DFT results

At the r2SCAN level, Ir2FeB in P6_3/mmc shows a ρ_calc of 15.53 g/cm^3, an energy above the convex hull of competing phases of 38 meV per atom, an E_coh per atom of 6.47 eV/atom and a density of states at the Fermi level of 0.55 per eV per atom. According to r²SCAN+U, Y3NiO6 in P2/m has a ρ_calc of 5.19 g/cm^3 and an energy above the convex hull of competing phases of 154 meV per atom. According to r2SCAN, Tl2Sr in P6_3/mmc has a ρ_calc of 8.74 g/cm^3, an energy above the convex hull of competing phases of -48 meV per atom, an E_coh per atom of 2.43 eV/atom and a density of states at the Fermi level of 0.18 per eV per atom. According to r²SCAN+rVV10, In3P2 in Cm (no spin) has a ρ_calc of 5.24 g/cm^3, an E_coh per atom of 3.28 eV/atom and a density of states at the Fermi level of 0.093 per eV per atom. According to r²SCAN+rVV10, Ga3Cd2P3Se2 in Cmc2_1 (no spin) has a ρ_calc of 4.92 g/cm^3 and an E_coh per atom of 3.33 eV/atom. At the r2SCAN level, GaBe2Ni4Mn in P4/mmm shows a ρ_calc of 7.42 g/cm^3, an energy above the convex hull of competing phases of 113 meV per atom, an E_coh per atom of 4.35 eV/atom and a density of states at the Fermi level of 0.36 per eV per atom. According to r2SCAN, RuFe15Nb8 in R-3m has a ρ_calc of 8.42 g/cm^3, an energy above the convex hull of competing phases of 27 meV per atom, an E_coh per atom of 5.36 eV/atom and a density of states at the Fermi level of 1.01 per eV per atom. At the r2SCAN level, RhAlBaO4 in Pmmn shows a ρ_calc of 5.87 g/cm^3, an energy above the convex hull of competing phases of 70 meV per atom and an E_coh per atom of 5.59 eV/atom. According to r²SCAN+rVV10, Rh2NiSb3 in Pnma has a ρ_calc of 9.51 g/cm^3, an energy above the convex hull of competing phases of 21 meV per atom, an E_coh per atom of 4.58 eV/atom and a density of states at the Fermi level of 0.51 per eV per atom. According to r²SCAN+rVV10, CaLiSi2 in Pnma has a ρ_calc of 2.14 g/cm^3, an energy above the convex hull of competing phases of -10 meV per atom, an E_coh per atom of 3.82 eV/atom and a density of states at the Fermi level of 0.25 per eV per atom. At the r2SCAN level, Al2GaCo in P-3m1 (no spin) shows a ρ_calc of 5.50 g/cm^3, an E_coh per atom of 3.94 eV/atom and a density of states at the Fermi level of 0.179 per eV per atom. According to r²SCAN+U, Ti3Mg3O8 in C2/m has a ρ_calc of 3.85 g/cm^3 and an energy above the convex hull of competing phases of 147 meV per atom. According to r2SCAN, TiRu2O6 in P-421m has a ρ_calc of 6.09 g/cm^3, an energy above the convex hull of competing phases of 14 meV per atom, an E_coh per atom of 5.70 eV/atom and a density of states at the Fermi level of 0.27 per eV per atom. According to r2SCAN, Mo2TcNi3Si3 in Pnma has a ρ_calc of 8.19 g/cm^3, an energy above the convex hull of competing phases of 45 meV per atom, an E_coh per atom of 5.52 eV/atom and a density of states at the Fermi level of 0.55 per eV per atom. At the r2SCAN level, CrCaN2 in Fdd2 shows a ρ_calc of 3.87 g/cm^3, an E_coh per atom of 4.72 eV/atom and a density of states at the Fermi level of 0.132 per eV per atom. According to r2SCAN, V2Hf6Ge in Amm2 has a ρ_calc of 11.60 g/cm^3, an energy above the convex hull of competing phases of 88 meV per atom, an E_coh per atom of 5.86 eV/atom and a density of states at the Fermi level of 0.65 per eV per atom. At the r2SCAN level, Co2Ge3 in P-3m1 (no spin) shows a ρ_calc of 8.22 g/cm^3, an E_coh per atom of 4.16 eV/atom and a density of states at the Fermi level of 0.552 per eV per atom. According to r²SCAN+U, GaFe3O4F4 in Pmc2_1 has a ρ_calc of 4.39 g/cm^3 and an energy above the convex hull of competing phases of 33 meV per atom. At the r2SCAN level, Ir3NiCr2 in P-62m shows a ρ_calc of 15.45 g/cm^3, an energy above the convex hull of competing phases of 58 meV per atom, an E_coh per atom of 5.65 eV/atom and a density of states at the Fermi level of 0.88 per eV per atom. At the r²SCAN+rVV10 level, VSCl in C2/m shows a ρ_calc of 3.28 g/cm^3, an energy above the convex hull of competing phases of 0 meV per atom and an E_coh per atom of 4.56 eV/atom. According to r²SCAN+rVV10, P8O17 in P21/m has a ρ_calc of 2.83 g/cm^3, an energy above the convex hull of competing phases of 32 meV per atom and an E_coh per atom of 5.10 eV/atom. At the r²SCAN+rVV10 level, NH4Mo2F13 in C2 shows a ρ_calc of 3.43 g/cm^3, an energy above the convex hull of competing phases of 20 meV per atom and an E_coh per atom of 4.06 eV/atom. According to r2SCAN, γ-AgI has a ρ_calc of 5.48 g/cm^3, an energy above the convex hull of competing phases of -81 meV per atom and an E_coh per atom of 2.37 eV/atom. As measured, it has a density of 5.67 g/cm³ (sphalerite). As measured, AgI (phase not stated) has a cohesive energy of 109 kcal/mol. According to r2SCAN, LiNa5B6O12 in C2 has a ρ_calc of 3.18 g/cm^3, an energy above the convex hull of competing phases of 76 meV per atom and an E_coh per atom of 5.64 eV/atom. At the r2SCAN level, TiMnO4 in Pmn2_1 shows a ρ_calc of 4.71 g/cm^3 and an E_coh per atom of 5.87 eV/atom. At the r²SCAN+U level, CoF3 in Pnma shows a ρ_calc of 3.91 g/cm^3 and an energy above the convex hull of competing phases of -106 meV per atom. Measurements on CoF3 (phase not stated) find a density of 3.88 g/cm³ (hexagonal crystals). According to r²SCAN+rVV10, Ga3S4 in P2/c has a ρ_calc of 3.59 g/cm^3, an energy above the convex hull of competing phases of 32 meV per atom and an E_coh per atom of 3.83 eV/atom. At the r²SCAN+rVV10 level, BiTlTe2 in R-3m shows a ρ_calc of 8.00 g/cm^3, an energy above the convex hull of competing phases of -36 meV per atom and an E_coh per atom of 2.82 eV/atom. When it is measured, the density is 8.15 g/cm³ (X-ray density). At the r²SCAN+rVV10 level, Sn2SiTe6 in P1 shows a ρ_calc of 5.92 g/cm^3, an energy above the convex hull of competing phases of 32 meV per atom, an E_coh per atom of 3.11 eV/atom and a density of states at the Fermi level of 0.25 per eV per atom. At the r2SCAN level, Na4NbO5 in C2/c shows a ρ_calc of 3.47 g/cm^3, an energy above the convex hull of competing phases of 104 meV per atom and an E_coh per atom of 4.58 eV/atom. At the r2SCAN level, InCoV4CaSi in Pmma shows a ρ_calc of 5.40 g/cm^3, an energy above the convex hull of competing phases of 42 meV per atom, an E_coh per atom of 4.47 eV/atom and a density of states at the Fermi level of 0.67 per eV per atom. According to r²SCAN+rVV10, Ga2GeTe4 in P1 has a ρ_calc of 5.50 g/cm^3, an energy above the convex hull of competing phases of 93 meV per atom and an E_coh per atom of 3.08 eV/atom.